First-principles data

LaTe2I2, 2D sheet by HSE06@PBE -> computed band gap Eg 1.8 eV
La2Si2O7 (P2_1/m) by r²SCAN+D3(BJ) -> computed band gap Eg 5.5 eV